Formula & Space group & Case & Theory & Remark & Result \\
\hline
fluorosilicate glass (SiOF) with 7% F (modelled as Si36F8O68) & - & reaction Si-O + HBr → Si-Br + H-O of one molecule with one Si-O bond, at one 1.62 Å bond picked for a low transition state, with the attacked Si bonded to 1 F and 3 O, and the leaving O to 2 Si at an angle of 133° to the bond & r2SCAN on r2SCAN+rVV10 geometries & the same calculation in r2SCAN+rVV10 missed its lab check on reaction energies; the glass is a bond-switching model & reaction energy (from the free gas and the empty glass, negative if favourable) 0.47 eV \\
Ru(0001), with a quarter layer of O in hcp hollows (2×2) & - & Cl atom (bonded to Si; one of 2 alike) of intact adsorbed SiMeCl3, coverage 0.99 per nm² & RPBE ΔSCF on r2SCAN+rVV10 geometries & not checked against measurements; at best metastable, as a reacted form is lower; the hole is probably overscreened in this small cell; a charge-transfer final state, so the main line may lie higher & core-level Cl 2p3/2 binding-energy shift (relative to Cl bonded to Si in gaseous SiMeCl3, after adding the adsorbate-free surface's work function) -0.73 eV \\
gas-phase oxidative addition Pt(CH3)2(cod) + HBr → PtH(CH3)2(cod)Br & - & cod: 1,5-cyclooctadiene & transition-state theory with Eckart tunneling on PBE0-D3(BJ)//ωB97X-D3(BJ) & the same calculation in ωB97M-V missed its lab check on rates; may be far slower at low pressure & log10 of the rate constant in cm³ molecule⁻¹ s⁻¹ (100 °C, high-pressure limit) -22.5; log10 of the rate constant in cm³ molecule⁻¹ s⁻¹ (200 °C, high-pressure limit) -20.6; log10 of the rate constant in cm³ molecule⁻¹ s⁻¹ (300 °C, high-pressure limit) -19.4; log10 of the rate constant in cm³ molecule⁻¹ s⁻¹ (400 °C, high-pressure limit) -18.5 \\
polar o-phase (Pca21) ZrO$_{2}$ (001) film with 6 layers of metal ions and vacuum on both sides & - & polar axis [001], 1×2 slab with 2 OH⁻ added to the positively poled face and 2 H⁺ to the negatively poled face, 2 Zr replaced by Gd and 1 O removed per 53 Å² cell, Gd in the outermost cation layer of the negatively poled face & r2SCAN+rVV10 & not checked against measurements; includes a lasting rearrangement of the host & mean change on doping in the bond vectors of cation layer 1 (counted from the polarization's positive face) 0.01 Å; mean change on doping in the bond vectors of cation layer 2 (counted from the polarization's positive face) 0.01 Å; mean change on doping in the bond vectors of cation layer 3 (counted from the polarization's positive face) 0.03 Å; mean change on doping in the bond vectors of cation layer 4 (counted from the polarization's positive face) 0.08 Å; mean change on doping in the bond vectors of cation layer 5 (counted from the polarization's positive face) 0.34 Å; mean change on doping in the bond vectors of cation layer 6 (counted from the polarization's positive face) 0.49 Å \\
Si & P63/mmc & hexagonal-diamond structure, in tension along [2-1-10], other stresses relaxed & r2SCAN meta-GGA & - & strain energy (at 1% tensile strain) 1.1 meV/atom; strain energy (at 2.5% tensile strain) 6.9 meV/atom; strain energy (at 5% tensile strain) 26.5 meV/atom; strain energy (at 7.5% tensile strain) 56.9 meV/atom; strain energy (at 10% tensile strain) 96.2 meV/atom; strain energy (at 12.5% tensile strain) 142.7 meV/atom \\
16-formula-unit rock-salt MgO supercell with 2 Ga_Mg and 2 Li_Mg & - & lowest-energy configuration found, zero stress, space group P4/mmm, pseudocubic axes with a ≤ b ≤ c & DFT-LDA & the same calculation in r2SCAN+rVV10 missed its lab check & soft-mode frequency along a 179 cm-1; soft-mode frequency along b 275 cm-1; soft-mode frequency along c 275 cm-1; soft-mode share of the ionic permittivity along a 0.24; soft-mode share of the ionic permittivity along b 0.17; soft-mode share of the ionic permittivity along c 0.17 \\
iPrOH adsorbed on bare rutile TiO2(110) & - & molecularly adsorbed at 0.87 per nm² & r2SCAN+rVV10 & depends on the slab's thickness & adsorption energy (negative if bound) -1.51 eV \\
Σ3 (111) symmetric tilt grain boundary about the [1$\bar{1}$0] axis in CsCl-type RuAl, with Sn substituting for Al & - & segregant areal density 6.49 nm^-2 & PBEsol + Landauer transport & the same calculation in r2SCAN missed its lab check on pure metals' clean boundaries; may not be converged & specific resistance added to the clean boundary's -0.56 fΩ m²; specific resistance 0.937 fΩ m²; mean electron reflection probability 56.5 %; Landauer conductance per area 0.6031 ×10¹⁵ S/m² \\
RuSi & Pm-3m & Be on Ru's site & r2SCAN meta-GGA & - & Bader charge of Be 1.54 e; magnetic moment of Be 0 μB; relaxation volume -2.0 Å³; shortest Be-Si distance 2.49 Å; shortest Be-Ru distance 2.86 Å \\
ZrSi$_{2}$ (zirconium disilicide) & Cmcm & Si randomly substituted for Zr, c = 5.9/100 per lattice site, or 18% relative to Zr sites only & r2SCAN on PBEsol geometries & many defects may have changed form on relaxing; not fully relaxed & density of states at the Fermi level 0.24 states/(eV atom) \\
w-aluminum nitride & - & complex of substitutional Sc on the Al site and an interstitial H atom, charge -1, atom: N with 3 Al at 1.83 to 1.88 Å and 1 Sc at 2.07 Å, 2.1 Å from the defect & PBEsol ΔSCF on r2SCAN geometries & such values missed their lab check & core-level N 1s binding-energy shift (relative to the perfect crystal) -1.15 eV \\
MoSi$_{2}$ (molybdenum disilicide) & I4/mmm & Pd diffusion via vacancies, substituting for Si, as a complex with a vacant Si site & r2SCAN meta-GGA & this method missed its lab check; may not be converged with the cell's size; an upper bound & activation energy of diffusion at a fixed vacancy concentration 0.89 eV \\
NH$_{2}$ on α-quartz SiO$_{2}$(10$\bar{1}$0) with 7.6 vicinal OH nm⁻² & - & molecularly adsorbed at 0.76 per nm² & HSE06-D3//r2SCAN+rVV10 & the same calculation in r2SCAN+rVV10 missed its lab check & adsorption energy (negative if bound) -0.55 eV \\
cubic boron arsenide & - & interstitial Mo atom, charge state q = 0 & r2SCAN + T-matrix & not checked against measurements & lowest resonant phonon-scattering frequency (sharp or broad, from the scattering phase shifts) 3.0 THz \\
3C-SiC & F-43m & Mo on Si's site, neutral, 2 unpaired electrons & HSE06 (partly with r2SCAN force constants) + T-matrix & not checked against measurements; leaves out scattering by the defect's spin or reorientation; from a small supercell, whose images affect the defect strongly & lowest resonant phonon-scattering frequency (sharp or broad, from the scattering phase shifts) 4.4 THz \\
bare Al(111) surface & - & ordered monolayer of the thiol C8H18S (R-SH → RS* + ½ H2, R = octyl), molecular coverage 3.63 nm⁻², 1 per periodic cell & r2SCAN+rVV10 on rev-vdW-DF2 geometries & not checked against measurements & work function of the uncoated surface 4.17 eV \\
bare GaN(10$\bar{1}$0) & - & reaction Al(CH3)3(g) → Al(CH3)2* + CH3* (dissociative adsorption; Al(CH3)2 goes to the N atom and CH3 to the Ga atom) at two top atoms that face each other across a trough (bare Ga and bare N), 1.32 nm² supercell & r2SCAN+rVV10 & this method missed its lab check on barriers & activation barrier (from the adsorbed state) 0.08 eV; transition-state energy (relative to the separated reactants) -2.05 eV; reverse barrier 0.40 eV \\
polar orthorhombic (Pca21) HfO2 with Y on 6.25% of the cation sites and compensating vacancies on 1.56% of the O sites & - & clamped to the polar phase's (111) plane at -3% biaxial strain, in its own lowest orientation, one quasi-random Hf30Y2O63 cell & r2SCAN+rVV10 & not checked against measurements & energy relative to the polar Pca21 film -2.2 meV per formula unit \\
H-transfer step from adsorbed COH to the Rh(100) surface, COH* → CO* + H* & - & - & rev-vdW-DF2 & not checked against measurements & reaction energy (each species adsorbed separately) -0.64 eV \\
wurtzite-type Al$_{0.75}$Sc$_{0.25}$N with magnesium substituted on 8.33% and hafnium on 8.33% of the cation sites & - & stress-free, single Al$_{28}$Sc$_{12}$Hf$_{4}$Mg$_{4}$N$_{48}$ special quasirandom structure, collective polarization reversal through the hexagonal-BN-like intermediate & r2SCAN+rVV10 & - & volume per cation site (at the transition state) 22.53 Å³; c/a ratio (at the transition state) 1.293; calculated band gap (at the transition state) 1.99 eV \\
post-reaction complex of the ligand exchange PtCl2(CO)2 + Al(C2H5)3 → Pt(C2H5)Cl(CO)2 + Al(C2H5)2Cl in the gas phase & - & singlet & ωB97X-D3(BJ) & - & Pt-Cl distance (bond that the reaction breaks) 3.12 Å; Pt-Cl Mayer bond order (bond that the reaction breaks) 0.15; Al-C distance (bond that the reaction breaks) 4.34 Å; Al-C Mayer bond order (bond that the reaction breaks) 0.00; Pt-C distance (bond that the reaction forms) 2.08 Å; Pt-C Mayer bond order (bond that the reaction forms) 0.86 \\
zinc-blende gallium arsenide & F$\bar{4}$3m & complex of antisite As on the Ga sublattice and antisite Ga on the As sublattice, charge +1, spin 1/2, about Cs symmetry, nucleus: As with 4 Ga at 2.45 to 2.46 Å, 8.0 Å from the atom with the most spin, mean of 2 alike & r2SCAN on HSE06 geometries & probably depends on the cell's size; sensitive to the k-mesh; rough, as it's sensitive to the k-mesh & quadrupole coupling eQVzz/h of ⁷⁵As -7.99 MHz \\
the gas-phase reaction Hf(CF3)(OMe)3 → Hf(OMe)3 + CF3 & - & - & a collision-limit estimate on PBE0-D3(BJ) & not checked against measurements & log10 of an upper bound on the high-pressure rate constant in s⁻¹ (200 °C) -14.8; log10 of an upper bound on the high-pressure rate constant in s⁻¹ (300 °C) -8.7; log10 of an upper bound on the high-pressure rate constant in s⁻¹ (400 °C) -4.5 \\
SiH$_{3}$Cl* dissociation to SiH$_{2}$Cl* + H* over F-precovered (15.4 nm⁻²), Si-terminated C54-TiSi$_{2}$(111) & - & supercell area of 1.36 nm² & harmonic transition-state theory on r2SCAN+rVV10//rev-vdW-DF2 & the same calculation in rev-vdW-DF2 missed its lab check on clean surfaces' barriers; the surface itself rearranges; the layer rearranges into a lower form than its reference; the layer has a lower arrangement that the search missed; the barrier may be too high, as the path starts above the reactants' lowest state; counts from the reactant's rearranged layer; the top may be too high, as its layer is in a higher form than the reactant's; may include a further rebuilding of the surface & log10 of the forward rate constant in s⁻¹ (200 °C) -12.9; log10 of the forward rate constant in s⁻¹ (300 °C) -8.8; log10 of the forward rate constant in s⁻¹ (400 °C) -5.9 \\